Calculated properties

C<sub>4</sub>H<sub>12</sub>N<sub>2</sub>NiO<sub>6</sub>S<sub>2</sub> (P2<sub>1</sub>/c, monoclinic) by r2SCAN+rVV10 shifted to the HSE06 gap -> onset of direct absorption at 1 per μm 6.12 eV, calculated onset above band gap 0.99 eV, onset of direct absorption at 10 per μm 6.97 eV, direct absorption at 589 nm 0.00 per μm, efficiency of an ideal solar cell 0.5 μm thick by direct absorption 0.0 %
K<sub>2</sub>TlYO<sub>4</sub> (P2/m, monoclinic) by r2SCAN shifted to the HSE06 gap -> onset of direct absorption at 1 per μm 2.96 eV, calculated onset above band gap 0.32 eV, onset of direct absorption at 10 per μm 3.75 eV, direct absorption at 589 nm 0.00 per μm, efficiency of an ideal solar cell 0.5 μm thick by direct absorption 4.5 %
Na<sub>3</sub>Sc(PO<sub>4</sub>)<sub>2</sub> (C2/m, monoclinic) by r2SCAN shifted to the HSE06 gap -> onset of direct absorption at 1 per μm 6.58 eV, calculated onset above band gap 0.25 eV, onset of direct absorption at 10 per μm 6.97 eV, direct absorption at 589 nm 0.00 per μm, efficiency of an ideal solar cell 0.5 μm thick by direct absorption 0.0 %
CsRe<sub>3</sub>O<sub>6</sub>F<sub>10</sub> (P-1, triclinic) by r2SCAN shifted to the HSE06 gap -> onset of direct absorption at 1 per μm 5.27 eV, calculated onset above band gap 0.29 eV, onset of direct absorption at 10 per μm 6.01 eV, direct absorption at 589 nm 0.00 per μm, efficiency of an ideal solar cell 0.5 μm thick by direct absorption 0.0 %
Rb<sub>2</sub>W<sub>2</sub>O<sub>3</sub>(O<sub>2</sub>)<sub>4</sub>·3H<sub>2</sub>O (P-1, triclinic) by r2SCAN shifted to the HSE06 gap -> onset of direct absorption at 1 per μm 4.85 eV, calculated onset above band gap 0.02 eV, onset of direct absorption at 10 per μm 5.03 eV, direct absorption at 589 nm 0.00 per μm, efficiency of an ideal solar cell 0.5 μm thick by direct absorption 0.0 %
RbNaHfCl<sub>6</sub> (P-31c, trigonal) by r2SCAN+rVV10 shifted to the HSE06 gap -> onset of direct absorption at 1 per μm 5.84 eV, calculated onset above band gap 0.03 eV, onset of direct absorption at 10 per μm 5.93 eV, direct absorption at 589 nm 0.00 per μm, efficiency of an ideal solar cell 0.5 μm thick by direct absorption 0.0 %
C<sub>6</sub>H<sub>18</sub>Cl<sub>4</sub>N<sub>2</sub>Pd (P-1, triclinic) by r2SCAN+rVV10 shifted to the HSE06 gap -> onset of direct absorption at 1 per μm 2.87 eV, calculated onset above band gap 0.03 eV, onset of direct absorption at 10 per μm 2.87 eV, direct absorption at 589 nm 0.00 per μm, efficiency of an ideal solar cell 0.5 μm thick by direct absorption 6.0 %
K<sub>3</sub>Eu(BO<sub>3</sub>)<sub>2</sub> (Pnnm, orthorhombic) by r2SCAN shifted to the HSE06 gap -> onset of direct absorption at 1 per μm 2.89 eV, calculated onset above band gap 0.06 eV, onset of direct absorption at 10 per μm 3.07 eV, direct absorption at 589 nm 0.00 per μm, efficiency of an ideal solar cell 0.5 μm thick by direct absorption 5.8 %
Bi<sub>2</sub>GeO<sub>5</sub> (Pnma, orthorhombic) by r2SCAN shifted to the HSE06 gap -> onset of direct absorption at 1 per μm 4.29 eV, calculated onset above band gap 0.67 eV, onset of direct absorption at 10 per μm 4.79 eV, direct absorption at 589 nm 0.00 per μm, efficiency of an ideal solar cell 0.5 μm thick by direct absorption 0.0 %
KMg<sub>2</sub>FeAlSi<sub>3</sub>O<sub>12</sub> (P1, triclinic) by r2SCAN+U shifted to the HSE06 gap -> onset of direct absorption at 1 per μm 3.07 eV, calculated onset above band gap 0.09 eV, onset of direct absorption at 10 per μm 3.54 eV, direct absorption at 589 nm 0.00 per μm, efficiency of an ideal solar cell 0.5 μm thick by direct absorption 3.5 %
Al(NH<sub>3</sub>)<sub>2</sub>Br<sub>3</sub> (C2/m, monoclinic) by r2SCAN+rVV10 shifted to the HSE06 gap -> onset of direct absorption at 1 per μm 5.28 eV, calculated onset above band gap 0.58 eV, onset of direct absorption at 10 per μm 5.87 eV, direct absorption at 589 nm 0.00 per μm, efficiency of an ideal solar cell 0.5 μm thick by direct absorption 0.0 %
NaCa<sub>2</sub>SbCl<sub>8</sub> (P2/m, monoclinic) by r2SCAN+rVV10 shifted to the HSE06 gap -> onset of direct absorption at 1 per μm 3.86 eV, calculated onset above band gap 0.00 eV, onset of direct absorption at 10 per μm 4.07 eV, direct absorption at 589 nm 0.00 per μm, efficiency of an ideal solar cell 0.5 μm thick by direct absorption 0.1 %